Simulation summary

With r2SCAN+rVV10, we obtain for the band of the symmetric Si-H stretch of SiH3 bonded to Si (one mode per cell) at the reacting site after the step Si2H6(g) → SiH3* + SiH3* (at the two atoms of one dimer (bare Si and bare C)) on Si(001)-2×1 with all other surface sites capped by H (lateral cell size 2.4 nm²) (remark: not checked against measurements; the product may have lower forms) an out-of-plane IR intensity per cell of 4.6 km/mol.
Calculations on CH3C(CH)NH2 on the (111) surface of platinum with rev-vdW-DF2 yield a Bader charge on the adsorbate (net) of 0.10 e, a ΔΦ_ads at an area of 1.29 nm² per adsorbate of -1.10 eV and a highest harmonic vibrational frequency of the adsorbate of 3403 cm-1.
Calculations on the reaction SiBr3Cl* → SiBr2Cl* + Br* on Si-terminated hexagonal MoSi2(10-11) with rev-vdW-DF2 (remark: not checked against measurements; the surface itself rearranges) yield a surface reaction energy ΔE, each adsorbate in its own cell of -1.04 eV.
Calculations on an O atom (bonded to 1 Ga and 2 Zn; 2.75 Å from the defect) at an O vacancy holding two H (charge 0; as two H on metals; the missing O was bonded to 2 Ga and 1 Zn; nearest metals Ga at 2.0 Å, Zn at 2.0 Å, Ga at 2.3 Å, Ga at 3.2 Å and Ga at 3.2 Å) in amorphous gallium-zinc oxide (2:1 Ga:Zn) with LAK on r2SCAN geometries (remark: such values missed their lab check; a learned potential made the glass) yield a C_Q(¹⁷O) of 4.39 MHz.
With r2SCAN, we obtain for an O atom (bonded to 3 Ga; 3.16 Å from the defect) at an O vacancy (charge 0; the missing O was bonded to 1 In and 2 Ga; nearest metals Ga at 1.4 Å, In at 2.0 Å, Ga at 2.7 Å, Ga at 2.9 Å and Ga at 3.3 Å) in amorphous indium-gallium oxide (1:5 In:Ga) (remark: not checked against measurements; a learned potential made the glass; with the core hole its sign may differ) an O 1s binding energy shift in the initial-state approximation, relative to the O mean in the pristine film of 0.49 eV and an O 1s BE shift (initial state only, same atom, defective minus pristine) of 0.52 eV.
Calculations on a near-interface dangling-bond defect on a Si atom bonded to three O atoms, in SiO2 on (001) silicon (model 4) (3.8 Å into the amorphous SiO2 from interface 1, total charge +1, reaction: Si-H + H on an anion → bare Si + H2) with HISS + transition-state theory with a kT/h prefactor (remark: one path at one site in one model; the bonds that change differ from those named; the same calculation in HSE06 missed its lab check) yield a common logarithm of the zero-point-corrected back-reaction rate in s⁻¹ at 125 °C of 1.0 and a common logarithm of the zero-point-corrected back-reaction rate in s⁻¹ at 400 °C of 6.1.
Calculations on an In atom (bonded to 6 O; 2.71 Å from the defect) at interstitial H (charge +1; as a hydroxyl; nearest metals In at 2.7 Å, In at 2.8 Å, In at 3.0 Å, Ga at 3.2 Å and Ga at 3.3 Å) in low-density amorphous InGaZnO4 (5.53 g/cm³) with HSE06 on r2SCAN geometries (remark: such values missed their lab check, which had only other elements; a learned potential made the glass; includes a lasting rearrangement of the glass; the sign means little, as η is near 1) yield a ¹¹⁵In NMR quadrupolar coupling parameter C_Q of -211 MHz.
With HSE06 on r2SCAN geometries, we obtain for Zn2SnO4 (P4122) with Cl on 6.25% of the O sites (3.1×10²¹ cm⁻³) (periodic array of neutral dopants, site beside 3 Zn and 1 Sn, at the undoped r2SCAN lattice, no spin-orbit coupling) (remark: this method missed its lab check) a Fermi energy EF above the valence-band maximum (VBM) of 4.985 eV, a blue shift of the absorption edge of 1.759 eV, a conduction-electron optical mass m_opt of 0.570 m_e and an unscreened plasma frequency of 2.73 eV.
Calculations on Al_Si at the coincidence interface of Pnma NiSi(010) with a graphene bilayer (a single solute atom per 1.13 nm², 4:21 in-plane cell ratio, misoriented by 12.6°, graphene strained 2.4%/1%) with rev-vdW-DF2 (remark: not checked against measurements; an idealized interface, with no sites tried inside the graphene) yield a lowest segregation energy, referenced to a substitutional site in bulk NiSi (negative values favour segregation) of -0.32 eV.
With HSE06, we obtain for B on Ga's site next to interstitial H in zinc-blende GaAs (F-43m) (charge 0, spin 1/2, about C3v symmetry, nucleus: Ga with 4 As at 2.43 to 2.45 Å, 2.43 Å from the atom with the most spin, mean of 3 alike) a spin density integrated over the atom's Voronoi cell of 0.007 electrons, a site-projected net spin of s character (PAW sphere) of -0.004 electrons, a p contribution to the site's PAW-sphere spin magnetisation of -0.008 electrons and a d-orbital spin population in the atom's PAW sphere of 0.010 electrons.
With HSE06 on r2SCAN geometries, we obtain for silicon hopping between interstitial positions in trigonal V2N (divanadium nitride) (P-31m, No. 162) (remark: not checked against measurements; a hybrid on so coarse a k-mesh is unreliable in a metal) a migration barrier within the (001) plane of 2.44 eV.
Calculations on a pristine Al-Sn bond near the interface of non-crystalline Al2O3 on SnO(001) (0.7 Å into the SnO from interface 1, total charge 0, reaction: Al-Sn + HCl → Al-Cl + H-Sn) with r2SCAN+rVV10 (remark: one path at one site in one model; not checked against measurements) yield a forward barrier height of 1.09 eV, a reverse barrier of 0.70 eV and a reaction energy of 0.40 eV.
With r2SCAN+rVV10, we obtain for initially bare 4H-SiC(11-20), after adsorbing 11.2 HCl per nm² (1.07 nm² cell) (remark: a rebuilt layer, which a real surface needn't reach; from a provisional projection) an ICOHP_avg,before of retained C–Si back bonds for surface C that ends up bonded to 1 added H of -8.21 eV and a bond-averaged ICOHP for intact back bonds from surface C with 1 added H to neighboring Si, after modification of -7.36 eV.
With r2SCAN+rVV10 with HSE06 band edges, we obtain for W on Zn's site in MgZnSe2 (P-4m2) (an ordered alloy) a highest stable charge q of 2 e and a lowest stable net charge of -1 e.
With RPBE//r2SCAN+rVV10, we obtain for the ligand transfer F* + SiCl(CH3)3 → Cl* + SiF(CH3)3, which hands Cl to a top Hf atom (originally bonded to 6 F) on HfF4 (100) surface (lateral cell area of 1.52 nm²) (remark: not checked against measurements) an energy of the most stable bound state found, relative to the separated reactants of -0.07 eV and a ΔE from the most strongly bound state found to the isolated products of 0.08 eV.
With PBEsol on HSE06 geometries, we obtain for Hf on Al's site next to a vacancy of Al in α-Al2O3 (R-3c) (charge -3, spin 1/2, about C1 symmetry, nucleus: Al with 6 O at 1.81 to 2.00 Å, 3.42 Å from the atom with the most spin) a spin density integrated over the atom's Voronoi cell of 0.004 electrons.
With r2SCAN+rVV10, we obtain for initially clean Nb(110) after adsorption of 19.6 N atoms per nm² (lateral cell area of 0.92 nm²) a number of back bonds broken in the simulation cell of 0.
Calculations on a slab model of the orthorhombic Pca21 HfO2 (101) surface (free-standing, 8 cation layers) (polarization along c, 1 F⁻ adsorbed on the positive surface and 1 H⁺ on the negative surface per 36 Å² cell) with PBEsol on r2SCAN+rVV10 geometries (remark: not checked against measurements; the bare film is only metastable) yield a formation energy per pair of surface charges from the clean film and HF (negative when energetically favoured) of -3.679 eV.
With r2SCAN, we obtain for Mn substituting for Si at the (101) twin boundary in C54 TiSi2 (2.49 solute atoms per nm², with a the shortest axis and c the longest) a nearest-neighbour Mn–Si spacing (minimum) of 2.55 angstrom, a nearest-neighbour Mn–Ti spacing (minimum) of 2.66 angstrom, a Mn solute Bader net charge of 0.15 e, a change in grain boundary normal expansion with respect to the clean boundary of 0.08 angstrom and a Mn impurity moment of 3.25 Bohr magnetons.
With binary-encounter-Bethe (BEB) theory on G0W0 levels//ωB97X-D3(BJ), we obtain for gaseous RhOBr2 (name: dibromooxorhodium) (remark: not checked against measurements) a peak total electron-impact ionisation cross-section of 14.8 Å² and an electron ionization (EI) cross-section peak energy of 72 eV.
Calculations on orthorhombic Nb3B4 (Immm, No. 71) with HSE06 (remark: not checked against measurements) yield an areal ballistic conductance for transport normal to the (001) plane of 0.608 ×10¹⁵ S/m², an areal ballistic conductance for transport normal to the (100) plane of 0.801 ×10¹⁵ S/m², an areal ballistic conductance for transport normal to the (010) plane of 0.709 ×10¹⁵ S/m², an areal ballistic conductance for transport normal to the (110) plane of 0.719 ×10¹⁵ S/m², an areal ballistic conductance for transport normal to the (101) plane of 0.794 ×10¹⁵ S/m² and an areal ballistic conductance for transport normal to the (011) plane of 0.704 ×10¹⁵ S/m².
With ωB97M-V/SMD//B3LYP-D4, we obtain for transition state 3 along the aqueous-phase H2O2 oxidation pathway of the In-P bond in cluster In(OH)2(H2O)-PH2, representing InP (2 further explicit waters, etchant at 1 mol/L, multistep oxidation; at this point: 2 H transfers) a Wiberg bond order (WBO) of the indium–phosphorus bond to the leaving group of 0.69, a partial charge on the central In from IAO population analysis of 1.40 e and a leaving P atom charge (IAO) of 0.87 e.
With r2SCAN, we obtain for Sb at the bcc-Mo Σ17 (530)[001] symmetric tilt grain boundary (solute swapped for a Mo atom 3.0 Å from the plane of the boundary, one per 0.87 nm² of boundary area) (remark: this method missed its lab check) a solute segregation energy, referenced to a substitutional site in bulk Mo (negative values favour segregation) of -0.57 eV.
With CCSD(T)//ωB97X-D3(BJ), we obtain for the gas-phase abstraction pathway from SiH2I2 + CF3 to SiHI2 + CHF3 a reaction enthalpy ΔHr (298 K) of -81.0 kJ mol⁻¹.